Simulation summary

amorphous organosilicate dielectric (SiCOH) averaging 0.33 methyl groups per silicon atom (simulated as Si₃₀C₁₀O₅₅H₃₀), reaction Si-CH3 + HF → Si-F + CH4 of one molecule with one Si-CH3 bond, a single typical 1.84 Å bond between the attacked Si (bound to 3 O, 1 C) and the leaving C (bound to 3 H, 1 Si, angles to the bond 111°, 111°, 111°)
functional: r2SCAN+rVV10
remark: the glass is a bond-switching model
ΔZPE of the pre-reaction complex (vs. free molecule + bare glass): 0.07 eV
ΔZPE‡ relative to the separated gas molecule and glass host: -0.02 eV
ZPE-corrected minus uncorrected reaction energy (relative to the free gas and the empty glass, by-product released to the gas phase): 0.05 eV

hydrogenated amorphous silicon carbon nitride (SiCN:H) with 39 at.% H (model composition Si₃₆N₂₂C₂₈H₅₄), reaction Si-H + H2 → Si-H + H2 of one molecule with one Si-H bond, one site selected for low TS energy, d(Si–H) = 1.49 Å, attacked Si with 1 H, 2 N and 1 C neighbors, leaving H with 1 Si
functional: r2SCAN+rVV10
remark: the glass is a bond-switching model
ΔZPE of the pre-reaction complex (vs. free molecule + bare glass): 0.03 eV